First-principles data

LDA predicts that polar orthorhombic (space group No. 29) Hf0.5Zr0.5O2 with Ge on 6.25% of cation sites and uncompensated V_O on 1.56% of the O sublattice (at zero stress, single quasirandom Hf15Zr15Ge2O63 supercell without domain walls, tensor axes: 1 long axis, 3 along P (P = 0 in fluorite)) (remark: not checked against measurements) has a piezoelectric stress constant e33 of -1.74 C/m², a piezoelectric stress constant e31 of -1.27 C/m², a piezoelectric stress constant e32 of -1.53 C/m², a piezoelectric stress constant e15 of -0.50 C/m² and a piezoelectric stress constant e24 of 0.99 C/m².

HSE06 gives polar orthorhombic (Pca21) ZrO2 with Gd on 3.12% of the cation sites and Ta on 3.12% of the cation sites (stress-free, one quasi-random Zr30GdTaO64 cell, single domain, axis 1 the long one and 3 along the polarization as counted from fluorite) (remark: not checked against measurements) a piezoelectric stress constant e33 of -1.48 C/m², a piezoelectric stress constant e31 of -2.19 C/m², a piezoelectric stress constant e32 of -1.82 C/m², a piezoelectric stress constant e15 of -0.34 C/m² and a piezoelectric stress constant e24 of 0.67 C/m².

LDA gives wurtzite Al0.75Sc0.25N carrying Ca on the cation sublattice at 2.08% site occupancy and O on the anion sublattice at 2.08% site occupancy (zero stress, single Al35Sc12CaN47O SQS, monodomain state) (remark: not checked against measurements) a piezoelectric stress constant e33 of 2.54 C/m², a piezoelectric stress constant e31 of -0.78 C/m², a piezoelectric stress constant e15 of -0.32 C/m² and an e31,f of -2.32 C/m².

r2SCAN+rVV10 gives wurtzite ZnO doped with In (4.17% of cation sites), charge-compensated by cation vacancies (2.08% of cation sites) (zero stress, single Zn45In2O48 SQS, monodomain state) (remark: not checked against measurements) a piezoelectric stress constant e33 of 1.90 C/m², a piezoelectric stress constant e31 of -0.57 C/m², a piezoelectric stress constant e15 of -0.52 C/m² and an e31,f of -1.69 C/m².

r2SCAN+rVV10 gives (Zn, Zr)-codoped w-Al0.75Sc0.25N with Zn on 2.08% and Zr on 2.08% of cation sites (zero stress, single Al34Sc12ZrZnN48 SQS, monodomain state) (remark: not checked against measurements) a piezoelectric stress constant e33 of 2.23 C/m², a piezoelectric stress constant e31 of -0.70 C/m², a piezoelectric stress constant e15 of -0.29 C/m² and an e31,f of -1.88 C/m².

LDA gives N-doped Pca2₁ ZrO2 with N substituting on 3.12% of the anion sublattice and compensating O vacancies on 1.56% of O sites (single-domain (111)-oriented film, +2% biaxial strain, Zr32O61N2 supercell, axis 1 along the long axis, axis 3 along the polarization referenced to fluorite) (remark: not checked against measurements) a piezoelectric stress constant e33 of -1.23 C/m², a piezoelectric stress constant e31 of -1.25 C/m², a piezoelectric stress constant e32 of -1.53 C/m², a piezoelectric stress constant e15 of -0.16 C/m² and a piezoelectric stress constant e24 of 0.84 C/m².

HSE06 predicts that AlN (wurtzite), B content 16.7% of all cation sites, B in alternate (0001) layers only (single-domain configuration, supercell of Al40B8N48, σij = 0 for all components) (remark: not checked against measurements) has a piezoelectric stress constant e33 of 1.59 C/m², a piezoelectric stress constant e31 of -0.46 C/m², a piezoelectric stress constant e15 of -0.24 C/m² and an e31,f of -0.92 C/m².

r2SCAN+rVV10 predicts that B-substituted wurtzite AlN (6.25% cation-site substitution) (zero stress, single Al45B3N48 SQS, monodomain state) (remark: not checked against measurements) has a piezoelectric stress constant e33 of 1.43 C/m², a piezoelectric stress constant e31 of -0.55 C/m², a piezoelectric stress constant e15 of -0.26 C/m² and an e31,f of -0.95 C/m².

PBEsol gives Mg-substituted wurtzite ZnO (66.7% cation-site substitution) ((0001) film, -1% biaxial strain, one Mg32Zn16O48 SQS, single-domain) (remark: not checked against measurements) a piezoelectric stress constant e33 of 1.41 C/m², a piezoelectric stress constant e31 of -0.68 C/m², a piezoelectric stress constant e15 of -0.48 C/m² and an e31,f of -1.45 C/m².

r2SCAN+rVV10 gives polar orthorhombic (Pca21) Hf0.5Zr0.5O2 with Sr on 3.12% of the cation sites and compensating vacancies on 1.56% of the O sites ((111) film at -1% biaxial strain, one quasi-random Zr16Hf15SrO63 cell, single domain, axis 1 the long one and 3 along the polarization as counted from fluorite) (remark: not checked against measurements) a piezoelectric stress constant e33 of -1.71 C/m², a piezoelectric stress constant e31 of -1.28 C/m², a piezoelectric stress constant e32 of -1.79 C/m², a piezoelectric stress constant e15 of -0.18 C/m² and a piezoelectric stress constant e24 of 0.63 C/m².

PBEsol predicts that cation-codoped polar orthorhombic HfO2 containing Y (6.25% of cation sites) and Nb (6.25% of cation sites) (at zero stress, single quasirandom Hf28Y2Nb2O64 supercell without domain walls, tensor axes: 1 long axis, 3 along P (P = 0 in fluorite)) (remark: not checked against measurements) has a piezoelectric stress constant e33 of -1.38 C/m², a piezoelectric stress constant e31 of -1.67 C/m², a piezoelectric stress constant e32 of -1.46 C/m², a piezoelectric stress constant e15 of -0.24 C/m² and a piezoelectric stress constant e24 of 0.73 C/m².

PBEsol predicts that polar o-HfO2 with 6.25% of the cations replaced by Mg and 3.12% of the O sites left vacant as compensation (at zero stress, single quasirandom Hf30Mg2O62 supercell without domain walls, tensor axes: 1 long axis, 3 along P (P = 0 in fluorite)) (remark: not checked against measurements) has a piezoelectric stress constant e33 of -0.82 C/m², a piezoelectric stress constant e31 of -0.87 C/m², a piezoelectric stress constant e32 of -1.05 C/m², a piezoelectric stress constant e15 of -0.03 C/m² and a piezoelectric stress constant e24 of 0.66 C/m².